DFT results

compound & symmetry & system & functional & remark & result \\
\hline
cubic molybdenum & No. 229 & germanium impurity atom on the (110) facet, unreconstructed vicinal (5 4 -1) surface, steps along [1-11], terrace width 11.5 Å, one Ge per 8.1 Å of step length, relative to Ge substituting for a surface-layer Mo atom at the terrace center & r2SCAN+rVV10 on rescaled PBEsol geometries & not checked against measurements & site energy (in place of a step-edge Mo atom) -0.36 eV; site energy (in place of a top-layer Mo atom at the step's foot) 1.07 eV; site energy (attached to the step as an adatom, with the extra Mo atom at the bulk's energy) -0.07 eV; site energy (as an adatom on the terrace, with the extra Mo atom at the bulk's energy) 0.66 eV \\
cubic carbon & No. 227 & C-site Zr at the (111) ISF, q = 0, with respect to the same defect in the bulk & HSE06 on r2SCAN geometries (VASP) & not checked against measurements; a lower structure may be missing & site energy (0.3 Å from the fault's middle, in hexagonal stacking) -0.889 eV; site energy (1.8 Å from the fault's middle, in hexagonal stacking) 0.043 eV \\